| compound | case | method | remark | result |
|---|---|---|---|---|
| amorphous indium zinc oxide (In:Zn = 5:1 in atomic ratio) with interstitial hydrogen | 174-atom cell, configuration 7, Fermi energy at the conduction band edge, ½H₂ reference | HSE06 (relaxed in HSE06) | a learned potential made the glass; not checked against measurements | E_form at the most stable site (OH beside 2 trapped e⁻, q = -1) 0.55 eV |
| amorphous indium gallium tin oxide (In:Ga:Sn = 4:1:1 in atomic ratio) with interstitial hydrogen | 155-atom cell, configuration 5, Fermi energy at the conduction band edge, ½H₂ reference | HSE06 (relaxed in HSE06) | a learned potential made the glass; not checked against measurements | site-minimum formation energy, charge +1 -1.59 eV; lowest formation energy over sites at charge -1, considering only hydride configurations at -1 1.23 eV |
| interstitial H in amorphous In-Hf-Zn oxide (In:Hf:Zn = 3:1:2) | 145-atom sample no. 6, Fermi level at the conduction band minimum, against ½H2 | DD-PBE0 | a learned potential made the glass; not checked against measurements | site-minimum formation energy, charge +1 -0.93 eV; lowest formation energy over sites at charge -1, considering only hydride configurations at -1 0.04 eV |
| an O vacancy in amorphous In-Ga-Zn oxide (In:Ga:Zn = 1:1:2) | 162-atom sample no. 8, Fermi level at the conduction band minimum, against ½O2 | HISS | a learned potential made the glass; not checked against measurements; corrected for the glass's own relaxation | site-minimum formation energy, charge +2 2.95 eV |
| amorphous indium gallium oxide (In:Ga = 1:1 in atomic ratio) with interstitial hydrogen | 180-atom cell, configuration 7, Fermi energy at the conduction band edge, ½H₂ reference | DD-PBE0 | a learned potential made the glass; not checked against measurements | lowest formation energy over sites at charge -1, considering only hydride configurations at -1 0.41 eV |
| amorphous indium tin zinc oxide (In:Sn:Zn = 4:1:1 in atomic ratio) with interstitial hydrogen | 150-atom cell, configuration 2, Fermi energy at the conduction band edge, ½H₂ reference | r²SCAN | a learned potential made the glass; not checked against measurements | site-minimum formation energy, charge +1 -1.66 eV; lowest formation energy over sites at charge -1, considering only hydride configurations at -1 1.12 eV |
| amorphous In₂O₃ containing an H_i defect | 180-atom cell, configuration 7, Fermi energy at the conduction band edge, ½H₂ reference | HISS | a learned potential made the glass; not checked against measurements | site-minimum formation energy, charge +1 -1.13 eV |